Relaxed structures from a DFT study of a Si vacancy near the interface of HfO2/SiO2 on Si(110)

They can include metastable forms and reference structures, such as a clean host or a free molecule. Learned potentials proposed many of the starting structures, and made any amorphous part.

A periodic cell (H4Hf34O130Si121, charge -2), relaxed in r2SCAN:
289
Lattice="10.8885 0 0 0 11.549 0 -0.6497 0.8591 35.8661" pbc="T T T"
Si 2.606 9.545 0.144
Si 7.844 5.795 0.247
Si 6.639 7.842 0.224
Si 7.891 9.898 0.198
Si 6.65 3.792 0.335
Si 6.476 0.23 0.42
Si 2.516 1.964 0.369
Si 8.073 1.908 0.485
Si 1.112 3.848 0.514
Si 2.047 6.038 0.489
Si 1.288 11.492 0.523
Si 10.846 7.492 1.346
Si 9.469 9.547 2.01
Si 9.327 5.792 2.122
Si 3.843 5.934 2.111
Si 5.228 3.969 2.221
Si 5.266 7.848 2.171
Si 3.86 9.742 2.165
Si 5.186 0.102 2.33
Si 3.875 2.04 2.292
Si 9.428 1.88 2.375
Si 10.647 3.848 2.383
Si 10.775 11.498 2.376
Si 1.09 7.744 3.863
Si 8.092 9.628 4.014
Si 6.645 3.958 4.125
Si 2.549 5.903 4.118
Si 8.031 5.875 4.093
Si 6.642 7.771 4.094
Si 2.528 9.613 4.117
Si 6.697 11.572 4.124
Si 2.507 2.012 4.197
Si 7.973 1.987 4.2
Si 1.194 3.965 4.234
Si 1.234 11.57 4.247
Si -0.106 7.78 5.947
Si 9.37 5.889 6.042
Si 5.292 7.772 6.035
Si 3.919 9.676 6.035
Si 9.371 9.674 6.023
Si 5.298 11.592 6.033
Si 3.95 1.999 6.059
Si 9.366 2.021 6.12
Si 5.289 3.944 6.06
Si 3.915 5.86 6.055
Si 10.71 11.621 6.097
Si 10.721 3.957 6.155
Si 1.214 7.797 7.938
Si 2.588 2.021 7.996
Si 7.997 2.023 8.047
Si 6.641 3.95 7.995
Si 2.585 5.87 8.024
Si 8.001 5.883 7.962
Si 6.612 7.786 7.976
Si 2.587 9.709 7.993
Si 7.988 9.699 7.966
Si 1.227 11.635 7.966
Si 6.63 11.638 7.976
Si 1.221 3.948 8.075
Si 9.417 5.907 9.843
Si 10.708 11.639 9.819
Si 5.31 3.945 9.949
Si -0.126 7.826 9.883
Si 5.253 7.8 9.913
Si 9.358 9.723 9.897
Si 5.271 11.659 9.904
Si 3.896 2.048 9.962
Si 9.406 2.032 9.962
Si -0.152 3.981 10.016
Si 3.912 5.85 9.995
Si 3.903 9.736 9.976
Si 8.096 5.922 11.748
Si 1.121 11.663 11.717
Si 2.383 2.095 11.817
Si 6.849 3.949 11.767
Si 1.231 7.798 11.833
Si 6.702 7.804 11.754
Si 6.668 11.693 11.788
Si 8.109 1.985 11.938
Si 8.04 9.75 11.876
Si 2.518 9.769 11.93
Si 2.548 5.875 11.961
Si 1.034 3.997 12.091
Si 5.378 4.031 13.509
Si 5.163 0.36 13.554
Si 3.84 2.27 13.58
Si 5.389 7.948 13.665
Si 4.088 9.857 13.712
Si -0.135 11.668 13.67
Si 4.071 5.94 13.78
Si 9.283 5.947 13.763
Si -0.082 7.747 13.758
Si 9.477 9.649 13.797
Si 9.216 1.853 14.082
Si 10.445 3.946 14.128
O 1.22 11.831 14.666
H 5.912 0.591 14.793
H 8.286 6.158 14.855
O 6.338 8.314 14.971
O 3.298 2.706 15.126
O 5.639 3.891 15.192
O 0.804 7.796 15.194
O 3.504 5.409 15.281
O 8.738 9.33 15.259
O 8.248 1.445 15.401
O 3.852 9.681 15.359
O 0.223 4.203 15.664
Si 4.111 3.968 15.826
Si 7.268 9.214 15.925
O 6.843 10.771 16.165
Si 1.243 11.531 16.237
O 0.406 10.156 16.417
Si 7.619 0.578 16.635
Si 0.899 8.62 16.569
Si 3.435 9.895 16.879
O 2.691 11.338 16.921
O 0.523 1.161 17.02
Si -0.153 4.495 17.193
O 2.399 8.672 17.19
O 4.052 3.883 17.429
O 9.385 5.389 17.372
O 7.197 8.475 17.356
O 6.547 1.43 17.542
O -0.06 8.025 17.704
O 8.795 11.664 17.665
O 1.033 5.255 18.006
O 10.405 3.168 18.057
O 4.513 9.916 18.096
Si 0.486 1.939 18.409
Si 8.638 5.777 18.729
O 7.046 5.903 18.678
O 1.938 2.347 19.027
Si 6.521 1.833 19.12
O 8.977 7.353 19.189
Hf 6.854 7.968 19.191
Hf 3.661 3.738 19.347
Si 10.48 8.022 19.259
O 7.304 3.205 19.362
Hf 9.132 11.161 19.518
Si 1.239 5.547 19.608
O -0.091 1.028 19.659
O 4.775 7.943 19.701
Si 4.219 9.518 19.66
O 5.014 2.086 19.772
O 2.827 5.588 19.826
O 7.713 9.656 19.89
O 7.273 0.653 19.992
O 0.575 6.987 20.013
O 10.382 9.463 19.995
O 9 5.018 20.117
O 2.726 9.838 20.144
O 0.577 4.377 20.508
O 5.019 4.824 20.521
Hf 6.995 4.592 20.75
O 5.222 10.188 20.738
O 6.705 6.757 21.045
Hf 1.606 1.525 21.104
O 3.003 3.003 21.155
Hf 4.499 6.686 21.453
Hf 6.904 10.81 21.615
O 9.032 11.334 21.562
O 3.174 0.531 21.803
Hf 4.591 2.156 22.013
Hf 10.102 4.711 21.951
O 3.087 8.012 22.041
O 0.721 11.248 22.028
O 6.391 3.111 22.093
O 9.547 7.496 22.128
Hf 2.491 10.048 22.158
Hf 9.987 9.487 22.27
O 8.078 5.07 22.563
O 7.779 9.254 22.607
O 9.461 2.926 22.713
O 5.662 12.055 22.657
O 3.404 5.626 22.827
Hf 7.736 7.172 22.846
O 1.029 2.208 22.873
O 0.528 5.6 23.019
O 0.948 8.835 22.977
O 5.606 7.464 23.129
Hf 10.149 0.93 23.288
Hf 1.784 7.036 23.49
O 3.762 2.947 23.756
Hf 7.59 2.981 23.784
O 3.791 10.088 23.776
O 8.253 1.054 23.947
O 9.776 10.542 23.932
O 5.979 4.764 24.487
Hf 4.015 4.894 24.571
Hf 4.969 11.75 24.624
Hf 4.888 8.562 24.654
O 6.295 10.198 24.681
O 6.061 1.943 24.825
Hf 1.905 2.358 24.802
O 8.342 6.795 24.789
O 3.34 7.196 24.852
O 0.198 1.209 25.067
O 3.13 0.85 25.313
O 2.078 4.345 25.303
O 0.681 6.866 25.405
Hf 8.277 10.619 25.493
O 7.965 3.604 25.674
O 5.868 7.174 26.043
Hf 7.156 5.532 26.065
O 9.684 9.279 26.053
Hf 9.799 7.401 26.178
O 8.912 12.111 26.538
O 4.489 9.323 26.617
O 3.897 5.492 26.677
O 5.263 11.902 26.672
Hf 6.454 2.42 26.78
Hf 1.74 5.719 26.855
O 1.593 2.158 26.965
Hf -0.083 12.18 27.137
O 4.42 2.664 27.221
O 7.354 9.957 27.165
O 8.573 6.229 27.384
O 1.755 10.947 27.436
Hf 3.25 0.921 27.491
O 6.258 4.354 27.452
Hf 4.434 7.426 27.496
O 2.421 7.602 27.62
O 0.134 4.785 27.671
Hf 5.674 10.302 27.965
O -0.164 7.548 28.054
Hf 1.127 9.131 28.311
O 6.901 1.697 28.524
Hf 4.419 4.287 28.457
O 2.469 4.631 28.522
O -0.429 1.888 28.55
O -0.471 10.535 28.555
Hf 1.023 3.171 28.869
O 5.254 8.617 28.988
Hf 9.753 5.853 29.104
O 4.91 6.168 29.064
O 4.323 11.574 29.06
O 2.654 1.959 29.337
O 8.232 4.791 29.825
O 8.188 11.444 29.765
Si 7.398 1.279 30
Si 9.644 10.795 29.975
O 1.743 8.996 30.097
O 0.223 4.601 30.228
O 4.784 3.424 30.3
Hf 4.183 1.294 30.666
O 8.386 2.359 30.65
O 9.639 6.934 30.749
Hf 5.332 7.34 30.704
O 9.36 9.398 30.651
O 6.107 1.024 30.925
O -0.237 11.684 30.867
O 7.175 7.838 31.051
Si 8.186 3.882 31.159
Si 8.738 8.113 31.391
O 3.934 8.454 31.466
O 0.478 2.549 31.589
Si 2.338 8.607 31.58
Si 0.078 4.125 31.807
Si 5.218 4.126 31.755
O 4.855 5.675 31.75
O 6.806 3.981 31.982
O 1.686 7.221 32.081
O 3.445 11.834 32.13
Si -0.074 1.095 32.15
O 9.403 4.232 32.184
O 1.912 9.747 32.611
O 4.397 3.062 32.711
O 1.078 4.869 32.824
O 9.398 1.191 32.906
O 8.812 8.453 32.971
O 1.073 12.123 33.131
Si 2.389 11.183 33.181
Si 1.125 6.433 33.379
O -0.406 6.737 33.698
Si 9.282 7.627 34.284
Si 4.309 2.929 34.371
Si 8.964 1.036 34.468
O 8.102 6.607 34.723
O 1.948 6.817 34.724
O 2.905 11.014 34.689
O 8.042 11.258 34.672
O 2.762 2.907 34.815
O 5.044 1.578 34.869
O 8.215 2.41 34.916
O 5.048 4.282 34.874
H 5.05 8.651 34.925
H -0.505 4.59 35.245
O -0.564 0.877 35.264
O 9.697 8.539 35.545

A periodic cell (H4Hf34O130Si121, charge -2), relaxed in r2SCAN:
289
Lattice="10.8885 0 0 0 11.549 0 -0.6497 0.8591 35.8661" pbc="T T T"
Si 2.515 6.152 0.067
Si 6.863 4.034 0.271
Si 8.153 6.154 0.273
Si 6.716 8.038 0.315
Si 2.581 2 0.438
Si 7.936 10.07 0.38
Si 8.146 2.087 0.521
Si 1.249 4.057 0.494
Si 1.263 11.389 0.463
Si 6.537 0.404 0.58
Si 3.997 6.039 2.042
Si 0.046 8.065 2.078
Si 3.745 9.832 2.117
Si 5.405 4.119 2.196
Si 9.488 6.116 2.247
Si 5.289 8.024 2.22
Si 3.99 2.182 2.32
Si 9.386 9.866 2.289
Si -0.04 0.159 2.401
Si 5.161 0.156 2.41
Si 9.556 2.135 2.369
Si 10.776 4.132 2.376
Si 2.638 6.053 4.067
Si 6.665 7.935 4.144
Si 1.231 7.968 4.131
Si 6.687 0.229 4.209
Si 8.066 2.149 4.205
Si 2.597 2.194 4.222
Si 6.742 4.114 4.153
Si 8.086 6.052 4.157
Si 2.664 9.829 4.202
Si 8.033 9.849 4.206
Si 1.314 0.203 4.277
Si 1.273 4.138 4.258
Si -0.105 0.23 6.132
Si 5.336 0.241 6.129
Si 3.989 2.179 6.118
Si 9.427 2.166 6.147
Si 5.349 4.106 6.075
Si 3.963 6.021 6.054
Si 9.417 6.028 6.107
Si -0.08 7.931 6.098
Si 5.334 7.93 6.085
Si 9.419 9.846 6.124
Si 3.987 9.853 6.138
Si -0.106 4.106 6.178
Si 1.28 0.226 8.013
Si 2.628 2.167 8.046
Si 6.686 4.088 8.026
Si 2.635 5.998 8.039
Si 8.046 6.017 8.019
Si 1.277 7.936 8.033
Si 6.662 7.921 8.017
Si 8.03 9.842 8.047
Si 6.684 0.24 8.051
Si 8.053 2.167 8.079
Si 1.262 4.085 8.111
Si 2.641 9.854 8.072
Si 9.459 6.026 9.897
Si 5.296 7.916 9.945
Si -0.139 11.759 9.858
Si 3.941 2.166 10.005
Si 9.452 2.154 9.998
Si -0.112 4.102 10.049
Si 5.358 4.058 9.983
Si 3.961 5.961 10.015
Si -0.083 7.945 9.953
Si 9.401 9.844 9.966
Si 3.955 9.857 10.042
Si 5.32 11.782 9.973
Si 2.415 2.194 11.842
Si 6.892 4.045 11.805
Si 8.134 6.019 11.795
Si 6.741 7.899 11.781
Si 1.163 11.758 11.753
Si 1.287 7.895 11.877
Si 8.077 9.844 11.935
Si 6.715 11.796 11.858
Si 8.158 2.083 11.976
Si 2.59 5.965 11.98
Si 2.567 9.872 11.986
Si 1.072 4.093 12.116
Si 5.412 4.115 13.539
Si 5.199 0.458 13.615
Si 3.869 2.358 13.597
Si 5.415 8.018 13.677
Si -0.093 11.717 13.705
Si 4.099 6.02 13.803
Si 9.327 6.011 13.803
Si -0.03 7.798 13.784
Si 9.522 9.696 13.839
Si 4.137 9.945 13.761
Si 9.262 1.907 14.114
Si 10.486 4.001 14.146
O 1.266 11.833 14.701
H 5.895 0.745 14.875
H 8.344 6.231 14.905
O 6.384 8.323 14.98
O 3.314 2.789 15.137
O 5.662 3.968 15.223
O 0.869 7.816 15.209
O 3.531 5.491 15.306
O 8.789 9.345 15.297
O 8.282 1.484 15.42
O 3.905 9.743 15.403
O 0.283 4.229 15.675
Si 4.129 4.043 15.845
Si 7.305 9.229 15.932
O 6.866 10.786 16.122
Si 1.261 11.529 16.27
O 0.436 10.148 16.455
Si 7.632 0.587 16.623
Si 0.95 8.619 16.594
Si 3.47 9.926 16.919
O 0.5 1.151 17.023
O 2.7 11.356 16.981
Si -0.118 4.495 17.201
O 2.45 8.685 17.212
O 4.057 3.928 17.445
O 9.418 5.387 17.365
O 7.218 8.501 17.366
O 6.543 1.409 17.535
O -0.009 7.991 17.713
O 8.79 11.649 17.664
O 1.071 5.236 18.027
O 10.41 3.167 18.054
O 4.552 9.937 18.132
Si 0.468 1.924 18.413
O 7.055 5.877 18.643
Si 8.647 5.751 18.714
O 1.93 2.307 19.021
Si 6.512 1.787 19.117
O 8.987 7.326 19.175
Hf 6.853 7.932 19.178
Hf 3.65 3.696 19.346
Si 10.492 7.986 19.257
O 7.314 3.148 19.362
Hf 9.116 11.118 19.51
Si 1.248 5.521 19.633
O -0.115 1.009 19.659
O 4.772 7.898 19.671
Si 4.23 9.477 19.674
O 5.001 2.044 19.754
O 2.833 5.563 19.874
O 7.711 9.61 19.91
O 7.251 0.598 19.991
O 0.575 6.956 20.032
O 10.383 9.429 19.988
O 8.995 4.981 20.099
O 2.73 9.793 20.136
O 0.574 4.333 20.497
O 5.021 4.768 20.497
Hf 6.992 4.54 20.733
O 5.224 10.106 20.783
O 6.694 6.708 21.017
Hf 1.602 1.464 21.087
O 2.994 2.947 21.152
Hf 4.473 6.62 21.417
Hf 6.907 10.761 21.636
O 9.035 11.282 21.552
O 3.165 12.017 21.794
Hf 10.083 4.64 21.932
Hf 4.576 2.091 22.006
O 3.068 7.945 22.011
O 0.716 11.186 22.007
O 6.376 3.047 22.069
O 9.536 7.439 22.112
Hf 2.482 9.984 22.148
Hf 9.988 9.423 22.251
O 8.062 5.012 22.537
O 7.79 9.206 22.626
O 9.433 2.861 22.7
O 5.636 11.99 22.652
O 1.007 2.145 22.848
O 3.39 5.552 22.797
Hf 7.715 7.115 22.813
O 0.511 5.527 22.99
O 0.939 8.769 22.962
O 5.59 7.396 23.107
Hf 10.124 0.867 23.242
Hf 1.77 6.96 23.455
O 3.739 2.867 23.744
Hf 7.558 2.891 23.763
O 3.768 10 23.772
O 8.207 0.959 23.872
O 9.792 10.48 23.917
O 5.951 4.658 24.447
Hf 3.988 4.818 24.548
Hf 4.866 8.471 24.643
O 6.273 10.106 24.643
Hf 4.951 11.656 24.611
O 6.026 1.853 24.809
Hf 1.891 2.267 24.78
O 8.287 6.703 24.752
O 3.321 7.104 24.815
O 0.154 1.157 25.03
O 3.114 0.748 25.289
O 2.049 4.249 25.269
O 0.656 6.756 25.351
Hf 8.264 10.49 25.428
O 7.928 3.497 25.66
Hf 7.11 5.419 26.03
O 5.826 7.058 26.014
O 9.717 9.164 26.011
Hf 9.766 7.275 26.107
O 8.838 12.002 26.479
O 4.492 9.221 26.623
O 3.857 5.383 26.656
O 5.259 11.785 26.672
Hf 6.402 2.317 26.762
Hf 1.704 5.613 26.823
O 1.574 2.033 26.935
O 7.349 9.775 27.075
Hf -0.137 12.083 27.064
O 4.358 2.538 27.21
O 8.541 6.101 27.326
O 1.691 10.84 27.331
O 6.19 4.253 27.413
Hf 3.224 0.769 27.468
Hf 4.415 7.312 27.477
O 2.401 7.504 27.506
O 0.107 4.623 27.599
O -0.168 7.353 27.96
Hf 5.723 10.172 27.963
Hf 1.046 9.007 28.124
O 10.335 10.454 28.442
O -0.495 1.769 28.49
Hf 4.373 4.148 28.462
O 2.429 4.49 28.487
O 6.739 1.664 28.558
Hf 0.996 3.007 28.802
Hf 9.731 5.658 29.007
O 4.849 6.04 29.049
O 5.345 8.463 28.954
O 4.258 11.389 29.058
O 2.566 1.74 29.334
O 7.926 11.262 29.597
O 8.219 4.573 29.712
O 1.767 8.804 29.848
Si 9.408 10.607 29.781
Si 7.226 1.13 29.99
O 0.172 4.39 30.156
O 9.077 9.116 30.195
O 4.619 3.238 30.324
O 8.28 2.147 30.638
Hf 4.018 1.03 30.707
O 9.66 6.737 30.657
Hf 5.314 7.189 30.686
O 10.276 11.462 30.831
O 5.961 0.858 30.951
Si 8.123 3.705 31.069
O 7.167 7.537 31.156
Si 8.738 7.927 31.231
Si 2.314 8.374 31.328
O 3.922 8.385 31.352
O 0.35 2.313 31.523
Si 0.001 3.907 31.724
Si 5.135 3.991 31.724
O 4.771 5.544 31.704
O 1.806 6.897 31.743
O 6.737 3.876 31.858
Si -0.306 0.895 32.072
O 9.332 4.065 32.103
O 3.239 11.554 32.201
O 1.642 9.447 32.287
O 1.015 4.658 32.716
O 9.07 8.506 32.694
O 4.405 3.019 32.812
O 9.238 1.145 32.913
O 0.81 11.8 33.005
Si 1.305 6.226 33.14
Si 2.062 10.788 33.084
O -0.105 6.833 33.597
Si 9.79 8.02 34.063
O 2.355 6.469 34.357
Si 8.968 1.152 34.513
Si 4.397 3.035 34.468
O 2.219 10.285 34.612
O -0.282 9.255 34.71
O 8.158 2.502 34.91
O 2.852 3.045 34.917
O 5.199 4.396 34.879
O 8.176 11.333 34.889
O 5.087 1.675 35.017
O 8.651 7.33 34.981
H 5.19 8.863 34.966
O -0.49 1.24 35.209
H -0.388 4.774 35.244
Si 1.005 9.705 35.737

A periodic cell (H4Hf34O130Si121, charge -1, net moment 1 μB), relaxed in r2SCAN:
289
Lattice="10.8885 0 0 0 11.549 0 -0.6497 0.8591 35.8661" pbc="T T T"
Si 6.849 4.042 0.227
Si 2.542 5.639 0.165
Si 8.205 6.187 0.23
Si 6.703 8.013 0.237
Si 7.915 10.057 0.344
Si 1.105 0.057 0.437
Si 2.576 1.952 0.427
Si 6.474 0.372 0.517
Si 8.064 2.07 0.476
Si 1.121 3.811 0.482
Si 3.626 9.675 2.021
Si 3.975 5.903 2.07
Si 5.237 7.918 2.121
Si 0.03 8.021 2.072
Si 5.415 4.034 2.187
Si 9.466 6.085 2.235
Si 3.959 2.119 2.307
Si 9.345 9.815 2.261
Si 5.058 11.603 2.307
Si 10.738 0.161 2.4
Si 9.437 2.106 2.355
Si 10.702 4.067 2.378
Si 6.584 0.135 4.145
Si 2.577 5.979 4.067
Si 8.033 6 4.126
Si 1.162 7.893 4.134
Si 6.59 7.875 4.094
Si 2.574 9.76 4.148
Si 1.254 0.158 4.24
Si 2.556 2.135 4.204
Si 7.965 2.069 4.186
Si 1.215 4.065 4.244
Si 6.695 4.054 4.158
Si 7.972 9.783 4.167
Si 3.907 5.963 6.046
Si 5.278 0.182 6.095
Si 10.725 0.17 6.104
Si 3.938 2.124 6.104
Si 9.355 2.094 6.116
Si 5.295 4.054 6.068
Si 9.348 5.974 6.088
Si 5.276 7.874 6.052
Si 10.739 7.871 6.093
Si 3.931 9.799 6.081
Si 9.352 9.788 6.097
Si 10.709 4.044 6.153
Si 2.571 2.119 8.027
Si 6.634 4.037 8.015
Si 2.572 5.947 8.025
Si 7.989 5.968 8.005
Si 1.219 7.887 8.02
Si 6.606 7.874 7.992
Si 2.583 9.805 8.027
Si 7.977 9.793 8.027
Si 1.223 11.726 7.986
Si 6.629 11.737 8.02
Si 8 2.114 8.06
Si 1.196 4.033 8.089
Si 10.7 11.716 9.839
Si 9.408 5.984 9.881
Si -0.136 7.904 9.943
Si 5.245 7.873 9.925
Si 9.349 9.802 9.948
Si 5.266 11.741 9.943
Si 3.886 2.126 9.987
Si 9.4 2.109 9.982
Si 5.306 4.015 9.969
Si -0.164 4.059 10.037
Si 3.907 5.919 10
Si 3.905 9.815 10.004
Si 1.118 11.723 11.734
Si 2.369 2.159 11.832
Si 6.845 4.01 11.787
Si 8.086 5.985 11.781
Si 6.694 7.865 11.767
Si 6.664 11.761 11.828
Si 1.238 7.86 11.865
Si 8.029 9.812 11.918
Si 8.109 2.047 11.961
Si 2.545 5.932 11.97
Si 2.522 9.836 11.957
Si 1.025 4.06 12.105
Si 5.368 4.084 13.521
Si 5.155 0.426 13.592
Si 3.826 2.328 13.591
Si 5.381 7.995 13.676
Si 4.096 9.915 13.742
Si -0.132 11.703 13.691
Si 4.064 5.993 13.793
Si 9.279 5.991 13.792
Si -0.077 7.781 13.781
Si 9.48 9.683 13.828
Si 9.22 1.889 14.105
Si 10.441 3.985 14.145
O 1.229 11.844 14.677
H 5.886 0.691 14.835
H 8.287 6.207 14.886
O 6.348 8.328 14.971
O 3.279 2.763 15.129
O 5.626 3.938 15.199
O 0.824 7.81 15.199
O 3.497 5.461 15.29
O 8.747 9.343 15.283
O 8.251 1.468 15.412
O 3.86 9.716 15.38
O 0.24 4.226 15.666
Si 4.099 4.017 15.838
Si 7.269 9.229 15.936
O 6.837 10.787 16.135
Si 1.243 11.537 16.25
O 0.414 10.157 16.42
Si 7.617 0.582 16.636
Si 0.915 8.625 16.581
Si 3.442 9.917 16.904
O 2.687 11.355 16.945
O 0.501 1.162 17.018
Si -0.14 4.502 17.201
O 2.414 8.684 17.2
O 4.043 3.913 17.436
O 9.396 5.392 17.369
O 7.192 8.495 17.365
O 6.543 1.423 17.545
O -0.047 8.018 17.705
O 8.786 11.645 17.66
O 1.05 5.253 18.012
O 10.407 3.172 18.055
O 4.523 9.931 18.115
Si 0.476 1.935 18.411
Si 8.642 5.766 18.726
O 7.05 5.892 18.669
O 1.935 2.326 19.021
Si 6.521 1.811 19.127
O 8.982 7.341 19.185
Hf 6.854 7.95 19.195
Si 10.485 8.008 19.259
O 7.316 3.175 19.368
Hf 3.659 3.723 19.353
Hf 9.126 11.139 19.516
Si 1.246 5.54 19.618
O -0.105 1.018 19.655
O 4.776 7.921 19.687
Si 4.228 9.499 19.672
O 5.012 2.067 19.767
O 2.833 5.577 19.847
O 7.717 9.628 19.914
O 7.267 0.623 19.996
O 0.581 6.979 20.017
O 10.386 9.448 19.994
O 9.001 5.001 20.11
O 2.733 9.817 20.147
O 0.577 4.363 20.501
O 5.025 4.799 20.512
Hf 6.999 4.566 20.747
O 5.232 10.145 20.764
O 6.704 6.74 21.044
Hf 1.614 1.485 21.088
O 3.003 2.971 21.151
Hf 4.497 6.657 21.443
Hf 6.914 10.782 21.635
O 9.041 11.303 21.557
O 3.177 12.046 21.811
Hf 10.097 4.675 21.945
Hf 4.59 2.122 22.007
O 3.089 7.978 22.032
O 0.728 11.218 22.012
O 6.389 3.077 22.087
O 9.544 7.465 22.124
Hf 2.492 10.012 22.161
Hf 9.996 9.453 22.264
O 8.074 5.04 22.549
O 7.8 9.236 22.648
O 9.448 2.894 22.714
O 5.652 12.019 22.657
O 1.024 2.184 22.845
O 3.41 5.585 22.811
Hf 7.734 7.137 22.844
O 0.525 5.56 23.013
O 0.951 8.797 22.968
O 5.607 7.426 23.14
Hf 10.147 0.901 23.253
Hf 1.787 6.992 23.473
O 3.762 2.911 23.747
Hf 7.578 2.922 23.778
O 3.774 10.026 23.795
O 8.228 0.986 23.89
O 9.82 10.522 23.925
O 5.982 4.692 24.485
Hf 4.02 4.864 24.563
Hf 4.946 11.693 24.61
Hf 4.883 8.506 24.675
O 6.273 10.145 24.664
O 6.05 1.877 24.829
Hf 1.911 2.324 24.773
O 8.335 6.696 24.776
O 3.342 7.124 24.842
O 0.183 1.201 25.035
O 3.114 0.798 25.288
O 2.096 4.304 25.299
O 0.697 6.821 25.383
Hf 8.268 10.561 25.416
O 7.959 3.524 25.676
O 5.874 7.101 26.044
O 9.649 9.181 25.985
Hf 7.154 5.446 26.062
Hf 9.793 7.313 26.139
O 8.88 12.057 26.482
O 3.916 5.442 26.691
O 4.528 9.253 26.666
O 5.221 11.819 26.672
Hf 6.429 2.342 26.774
Hf 1.766 5.695 26.839
O 1.599 2.092 26.93
O 7.365 9.913 27.103
Hf -0.112 12.124 27.073
O 4.393 2.593 27.229
O 8.574 6.152 27.375
O 1.73 10.88 27.378
Hf 3.243 0.827 27.472
O 6.254 4.267 27.457
Hf 4.492 7.365 27.529
O 0.146 4.725 27.622
O 2.464 7.562 27.585
O -0.137 7.448 28.006
Hf 5.741 10.257 27.991
Hf 1.118 9.057 28.221
O 10.363 10.484 28.444
O 6.759 1.564 28.529
O -0.456 1.818 28.498
Hf 4.413 4.216 28.463
O 2.467 4.573 28.513
Hf 1.028 3.079 28.761
O 5.451 8.519 28.992
Hf 9.778 5.739 29.056
O 4.958 6.087 29.086
O 4.263 11.459 29.086
O 2.594 1.834 29.34
O 7.986 11.28 29.705
O 8.229 4.706 29.783
Si 9.474 10.64 29.806
Si 7.261 1.157 30.001
O 1.811 8.872 29.974
O 0.173 4.387 30.177
O 4.673 3.308 30.323
O 9.198 9.15 30.261
O 8.298 2.232 30.581
Hf 4.046 1.133 30.704
O 9.772 6.779 30.75
Hf 5.462 7.25 30.713
O -0.506 11.507 30.815
O 5.989 0.931 30.966
Si 8.14 3.766 31.09
O 7.295 7.625 31.303
Si 8.88 7.991 31.336
Si 2.435 8.42 31.416
O 4.04 8.41 31.375
O 0.382 2.335 31.628
Si 0.013 3.922 31.746
Si 5.173 4.051 31.729
O 4.86 5.613 31.73
O 6.765 3.882 31.913
O 1.923 6.946 31.853
Si -0.288 0.909 32.091
O 9.348 4.082 32.141
O 3.238 11.708 32.228
O 1.852 9.467 32.464
O 1.024 4.692 32.727
O 4.38 3.075 32.782
O 9.312 8.608 32.774
O 9.197 1.111 32.862
Si 2.13 10.905 33.134
O 0.772 11.774 33.069
Si 1.382 6.22 33.192
O 0.038 6.889 33.753
Si 9.988 8.137 34.176
Si 8.891 1.19 34.448
Si 4.361 3.038 34.429
O 2.439 6.288 34.441
O 2.332 10.554 34.713
O 7.993 2.484 34.829
O 2.815 3.016 34.899
O 5.146 4.399 34.877
H 5.199 8.82 34.877
O -0.004 9.316 34.865
O 8.22 11.327 34.898
O 5.044 1.663 34.956
O 8.781 7.493 35.059
O -0.586 1.464 35.154
H -0.469 4.599 35.191
Si 1.09 10.216 35.843
